Compound & Space group & Case & Method & Remark & Result \\
\hline
monoclinic hafnia & - & tantalum substituting for hafnium neighboring carbon substituting for oxygen, charge +2, spin 1/2, on the O site with 3 Hf at a mean 2.08 Å, about C1 symmetry, nucleus: Ta with 6 O at 1.98 to 2.19 Å and 1 C at 2.05 Å, part of the defect, 2.05 Å from the atom with the most spin & r²SCAN on HSE06 geometries & - & Voronoi spin population of the atom 0.046 electrons \\
diamond cubic silicon & Fd3̄m, #227 & chromium interstitial neighboring a zinc substitutional, charge 0, spin 2, about Cs symmetry, nucleus: Si with 4 Si at 2.33 to 2.36 Å, 4.88 Å from the atom with the most spin & PBEsol on HSE06 geometries & the isotropic part lacks core polarization & ²⁹Si isotropic hyperfine coupling constant -10.9 MHz; ²⁹Si dipolar hyperfine coupling T (A∥ = a_iso + 2T) -0.99 MHz \\
shorted FeCAP made of (001)-oriented Pca21 Hf₀.₅Zr₀.₅O₂ and (111)-oriented, nitrogen-terminated TiN electrodes & - & 8 cation planes thick, ordered alloy, rock-salt TiN strained to fit the film, abrupt single-domain model, polarization counted from cubic fluorite, with 1/2 O added and 1/2 H added for each outermost cation at its top interface, polarized toward the top interface & LDA on r²SCAN+rVV10 geometries & not checked against measurements; an electrode reconstructed; an electrode reconstructed in the reference capacitor; includes any change in the interface's reconstruction & uncorrected OH incorporation energy at the interface, relative to the stoichiometric interface and to O₂ and H₂ at 0 K -2.91 eV per OH added \\
a-In-Ga-O (cation ratio In:Ga = 3:1) & - & In atom (bonded to 6 O at 2.11 to 2.28 Å), defect-free, melt-quenched sample 5 & LAK on r²SCAN geometries & such values missed their lab check, which had only other elements; a learned potential made the glass; the sign means little, as η is near 1 & ¹¹⁵In NMR quadrupolar coupling parameter C_Q -178 MHz \\
tantalum disilicide & P6₂22, #180 & vacancy-mediated migration of scandium, Ta-site substitutional–vacancy pair, vacancy also on the Ta site & r2SCAN & not checked against measurements; an upper bound; activation energies built on it missed their lab check & migration energy along [001] 5.86 eV; E_m (3D), upper bound 5.91 eV; peak energy of the highest impurity–vacancy exchange step, measured from the most strongly bound impurity–vacancy pair 5.54 eV \\
amorphous SiO₂ on an amorphous InGaZnO₄ substrate (structural model 2) & - & O atom (bonded to 2 Zn at 1.88 Å and 1 In at 2.09 Å; 2.9 Å from the defect's centre; 1.2 Å into the amorphous InGaZnO4 from the interface) at an O vacancy with added H (charge +1; 0.1 Å into the amorphous SiO2 from the interface) in a stack & HSE06 & one small model of the interface; includes a wider rearrangement of the stack & IAO partial charge on O in the ground state -1.18 e \\
interface-adjacent O interstitial in the Al₂O₃/GaN(0001) heterostructure & - & 3.8 Å on the Al₂O₃ side of interface 1 (Ga-face GaN(0001)/a-Al₂O₃), bonded to 2 Al + 1 O at charge 0 and to 3 Al at charge -2 & r2SCAN & one site in one model; a metastable level in HSE06; the same calculation in HSE06 missed its lab check & (0/-1) charge transition level above the VBM of GaN 0.57 eV; (-1/-2) charge transition level above the VBM of GaN 0.31 eV \\
an N vacancy with added H near the interface of SiO2 on GaN(1-100) & - & 0.5 Å into the GaN from interface 1 & r2SCAN & one site in one model; its depth differs with its charge; this method missed its lab check & bond length Si-H (q = +2) 1.440 Å; harmonic ν(Si-H) at charge state +2 2517 cm-1; Si-H stretch wavenumber with anharmonic correction, charge +2 2478 cm-1; harmonic ω(Si-D) at charge state +2 1811 cm-1; ν_anh(Si-D), charge +2 1790 cm-1 \\